Calculated properties

Au4Ag2Sr3 (No. 12) by r²SCAN => hydrostatic bulk modulus 49.6 GPa, universal anisotropy index 0.60
CuRhFe (No. 107) by r²SCAN with spin–orbit coupling => magnetic anisotropy constant 0.20 MJ/m³, magnetic anisotropy energy 0.047 meV per magnetic atom, magnetic anisotropy field 0.40 T, magnetic hardness parameter 0.41, bound on the energy product 263 kJ/m³
NiRuIr2 (Pmmm), 193Ir Mössbauer spectrum by r²SCAN => quadrupole splitting (Ir) 0.70 mm/s, field gradient Vzz (Ir) 4.32 ×10²¹ V/m², field gradient's asymmetry (Ir) 0.56
Fm-3m TiN(100) on C2/c Bi2Se3O10(11-1) by r²SCAN+rVV10 with HSE06 band edges (remark: this method failed a lab check: a barrier's change between two metals on one substrate) => electron barrier 0.31 eV
Ir2La6Se3S (No. 12) by r²SCAN+rVV10 => field gradient Vzz (Ir) -11.4 ×10²¹ V/m², field gradient's asymmetry (Ir) 0.56, quadrupole coupling size (Ir) 224 MHz, highest NQR line (Ir) 118 MHz
MnFeNi14 (P4/mmm) by r²SCAN with spin–orbit coupling => orbital moments (spins along c, Mn) 0.014 μB, orbital moments (spins along c, Fe) 0.050 μB, orbital moments (spins along a, Mn) 0.016 μB, orbital moments (spins along a, Fe) 0.052 μB
Sr2ZnN2(110) (I4/mmm) covered by Bi2O2Se(112) (I4/mmm) by r²SCAN+rVV10 with HSE06 band edges => conduction offset (film less substrate) -1.24 eV
SrSnF6 (Fm-3m), interstitial F, in the growth that favours it most by r²SCAN with HSE06 band edges => formation energy with Fermi level at valence band top (charge +1) 0.53 eV
amorphous Te-Sb-Se-In (25 at.% Sb, 16 at.% Se and 10 at.% In, balance Te) by r²SCAN with HSE06's shift (remark: a learned potential made the glass; this method failed a lab check: Tauc gap, between like materials) => theoretical Tauc gap 0.879 eV
amorphous Al0.9Y0.1O0.91N0.39 on GaN by r²SCAN (remark: a learned potential made the glass) => insulator density 3.311 g/cm³, insulator's optical permittivity 3.376
Pd7Se4(110) (P2_12_12) deposited on TiH2(101) (I4/mmm) by r²SCAN+rVV10 (remark: the work of separation and contact potential missed their lab checks) => work of separation 1.98 J/m², contact potential 1.16 eV
Rh2Cr (No. 63) by r²SCAN => mean spins by Hirshfeld partitioning (Cr) 2.55 μB
HgSrF6 (No. 166) by r²SCAN => quadrupole coupling size (Hg) 101 MHz, highest NQR line (Hg) 50.4 MHz
PbCoP2O8 (No. 12) by r²SCAN+U => electron effective mass 0.72 m_e
HfTe2(0001) (P-3m1)/GeTe(11-20) (R3m) contact by r²SCAN+rVV10 with HSE06 band edges (remark: this method failed a lab check: a barrier's change between two metals on one substrate) => hole barrier -0.07 eV
MnRb2O3 (No. 63) by r²SCAN with spin–orbit coupling => orbital moments (spins along b, Mn) -0.014 μB
Tl2IrBr2F4 (C2/m), 193Ir Mössbauer spectrum by r²SCAN+rVV10 => quadrupole splitting (Ir) -5.52 mm/s, field gradient Vzz (Ir) -35.6 ×10²¹ V/m², field gradient's asymmetry (Ir) 0.15
TbTe(100) (Fm-3m) deposited on Ag2O(100) (Pn-3m) by r²SCAN+rVV10 (remark: this method failed a lab check: work of separation) => work of separation 3.26 J/m²
PdNb2S6 (No. 12) by r²SCAN with spin–orbit coupling (remark: The undoped crystal's own electrons and holes change the coefficient by 10 μV/K or more up to 10²⁰ per cm³ at 300 K, up to 10²⁰ at 600 K and up to 10²¹ at 900 K, and the second set's often at heavier doping and lower temperature too. Those values, of which some even have their sign reversed, hang on the overlap, and on giving electrons and holes the same relaxation time. r2SCAN can close a real gap. HSE06 gives these bands a gap of 0.01 eV) => undoped Seebeck coefficient (second, 300 K) -4 μV/K
InScSe2 (No. 160), In on the Se site (InSe), site 3a at 0 0 0.6 by HSE06 => transition level above valence band (-1/-3) 0.20 eV, transition level below conduction band (-1/-3) 0.19 eV
dolomite-type SrMgC2O6, at 300 K by r²SCAN => lattice thermal conductivity within one 100 nm grain (a) 2.7 W/(m K), lattice thermal conductivity within one 100 nm grain (b) 2.7 W/(m K), lattice thermal conductivity within one 100 nm grain (c) 1.8 W/(m K)
Ba2CaSi4B2O14 (I-42m), at 300 K by r²SCAN => lattice thermal conductivity within one 100 nm grain (a) 1.9 W/(m K), lattice thermal conductivity within one 100 nm grain (b) 1.9 W/(m K), lattice thermal conductivity within one 100 nm grain (c) 1.7 W/(m K)
C26H20N2O4S4 (No. 2) by r²SCAN+rVV10 shifted to the HSE06 gap => direct absorption at 589 nm 23 per μm
orthorhombic perovskite PbBaO3 by HSE06 with spin–orbit coupling => undoped conductivity over relaxation time (a, 300 K) 0.00032 ×10¹⁸ per Ω m s, undoped conductivity over relaxation time (a, 600 K) 0.091 ×10¹⁸ per Ω m s, undoped conductivity over relaxation time (a, 900 K) 0.74 ×10¹⁸ per Ω m s, undoped conductivity over relaxation time (b, 300 K) 0.00017 ×10¹⁸ per Ω m s, undoped conductivity over relaxation time (b, 600 K) 0.059 ×10¹⁸ per Ω m s, undoped conductivity over relaxation time (b, 900 K) 0.53 ×10¹⁸ per Ω m s
Li2IrO3 (C2/c) by r²SCAN => electron density of states mass 18 m_e, effective density of conduction states at 300 K 1.9e+21 per cm³, distance to the next conduction band 0.00 eV, hole mass 13 m_e, hole density of states mass 17 m_e, effective density of valence states at 300 K 1.8e+21 per cm³
AuBa2Te2F2 (No. 115) by r²SCAN+rVV10 => field gradient Vzz (Au) 5.49 ×10²¹ V/m², field gradient's asymmetry (Au) 0.00
AuPtMg4 (No. 123) by r²SCAN => field gradient Vzz (Pt) -1.25 ×10²¹ V/m², field gradient's asymmetry (Pt) 0.00
bilayer with SnSe2 on top of HfSe3 by r²SCAN+rVV10 => interface dipole 0.106 eV
AuBa6P2I3 (No. 12) by r²SCAN+rVV10 => nearest neighbours (Ba–P) 3.18 Å, nearest neighbours (Ba–Au) 3.26 Å, nearest neighbours (Ba–I) 3.60 Å
Zn3Sr4 (No. 166) by r²SCAN => states at the Fermi level per eV per atom of its element (Sr 4d) 0.68, states at the Fermi level per eV per atom of its element (Zn 3d) 0.004
IrCa3NaO6 (No. 167) by r²SCAN shifted to the HSE06 gap => direct absorption at 589 nm 8.3 per μm
HgCd4S5 (R3m) by HSE06 with spin–orbit coupling => undoped Seebeck coefficient (a, 900 K) -557 μV/K, undoped Seebeck coefficient (c, 900 K) -830 μV/K